Computed values

Formula; Case; Method; Remark; Interatomic distance between bonded C and F atoms [angstrom]; C–O bond length to the surface [angstrom]; C–Zr bond length to the surface [angstrom]; Height h above the top non-H atom of the adsorbate-free slab [angstrom]
ZrO2(-111) (monoclinic, clean surface); "C atom (in CF; bonded to F, and to O and Zr of the surface) of reacted CF2 (split into CF (on O and Zr) and F (on Zr)), surface coverage 0.75 nm⁻²"; r2SCAN+rVV10; other products may be lower; 1.34; 1.23; 2.33; 0.9